- 6H-SiC (P63mc): LDA (remark: doubtful: it includes the strain energy of another functional's geometry) energy difference ΔE with respect to the P3m1 phase -729.0 meV per atom
- CuPt-ordered InGaSb2 (R3m): LDA energy difference ΔE with respect to the P3m1 phase -10.98 meV per atom